bare W(110) versus amorphous Si3N4 with 4.3 NH2 and 4.3 NH per nm², initial uptake of tricarbonyl(cycloheptatriene)molybdenum after the inhibitor acetylacetone (enol) (100 Pa; a layer with a one-molecule gap in each cell wherever it stays), precursor at 10 Pa; transition-state theory on optB88-vdW//r2SCAN+rVV10 (no better than guessing on published processes) (remark: r2SCAN+rVV10 missed its lab check on sticking probabilities; first steps on ideal surfaces, not a film's selectivity; one patch of a glass that a learned potential made; the slab has a lower form; this approach missed its lab check on selectivity; uptake on W(110) may be too high); log10 of the uptake rate on W(110) over that on Si3N4 (150 °C): 12.0; log10 of the uptake rate on W(110) over that on Si3N4 (250 °C): 10.6; log10 of the uptake rate on W(110) over that on Si3N4 (350 °C): 9.6